DFT results

Formula, Case, Functional, Remark, log10(k/s⁻¹) from the adsorbed state at 250 °C
a-Si3N4 with an areal density of 4.3 per nm² for NH2 and 4.3 per nm² for NH, "reaction [CH3O3S]* + Ru(EtCp)2 → EtCp* + [CH3O3S]Ru(EtCp) (Ru(EtCp)2 = bis(ethylcyclopentadienyl)ruthenium) at a full inhibitor layer of methanesulfonic acid (bound by MeSO3H + NH2* → CH3SO3* + NH3; 3.4 per nm²), less one molecule per cell,, A = 1.16 nm², P = 10 Pa", transition-state theory on rev-vdW-DF2//r2SCAN+rVV10, "not checked against measurements; from a constrained structure, not a true saddle; its edge-sharing tetrahedra may be unusually reactive; one patch of a glass that a learned potential made; the slab has a lower form; with estimated vibrations", -36.7
"amorphous SiO2 with 4.1 OH per nm², carrying the product of O-H* + Ru(EtCp)(dmpd) → O-Ru(EtCp)* + Hdmpd", "reaction Ru(EtCp)* + H2 → RuH(EtCp)* + H* (with that H on an atom that held the fragment), 1.45 nm² cell, gas at 10 Pa", transition-state theory on ωB97M-V//r2SCAN+rVV10, not checked against measurements; one patch of a glass that a learned potential made; the precursor's own reaction is doubtful; the reference surface isn't in its lowest form; the reference surface relaxed to a lower form; the slab has a lower form, 4.0
amorphous Al2O3 with 7.2 OH per nm², "reaction O-H* + Mo(NtBu)2(NMe2)2 → O-Mo(NtBu)2(NMe2)* + HNMe2 (Mo(NtBu)2(NMe2)2 = bis(tert-butylimido)bis(dimethylamido)molybdenum) at a full inhibitor layer of (dimethylamino)trimethylsilane (bound by SiMe3(NMe2) + H* → SiC3H9* + C2H7N; 2.7 per nm²), 1.11 nm² cell, gas at 10 Pa", transition-state theory on ωB97M-V//r2SCAN+rVV10, not checked against measurements; crowded by its periodic images; one patch of a glass that a learned potential made; the slab has a lower form; with estimated vibrations, -17.2
amorphous HfO2 with 6.7 OH per nm², "reaction O-[C3H9Si]* + HfCp2Cl2 → O-Hf(C5H5)2Cl* + [C3H9Si]Cl (HfCp2Cl2 = dichlorobis(cyclopentadienyl)hafnium) at a full inhibitor layer of (dimethylamino)trimethylsilane (bound by SiMe3(NMe2) + H* → SiC3H9* + C2H7N; 2.5 per nm²), less one molecule per cell,, 1.19 nm² cell, gas at 10 Pa", transition-state theory on ωB97M-V//r2SCAN+rVV10, not checked against measurements; one patch of a glass that a learned potential made; with estimated vibrations, -13.5
bare Ru(0001), "reaction [C4H7O]* + Ru(chd)(CO)3 → [C4H7O]Ru(chd)(CO)2* + CO (Ru(chd)(CO)3 = tricarbonyl(1,3-cyclohexadiene)ruthenium) at a full inhibitor layer of butanal (bound by butanal → C4H7O* + ½ H2; 3.8 per nm²), 1.57 nm² cell, gas at 10 Pa", transition-state theory on optB88-vdW//r2SCAN+rVV10, not checked against measurements; an unconfirmed saddle; with estimated vibrations, -13.2
bare Cu(111), "reaction HfCl4 → HfCl3* + Cl* at a full inhibitor layer of butylphosphonic acid (bound by BuPO3H2 → PC4H10O3* + ½ H2; 5.4 per nm²), 1.48 nm² cell, gas at 10 Pa", transition-state theory on optB88-vdW//r2SCAN+rVV10, "not checked against measurements; from a constrained structure, not a true saddle; the inhibitors move aside, over an unknown barrier; the top may be a constrained point on the way into the layer; with estimated vibrations", -19.7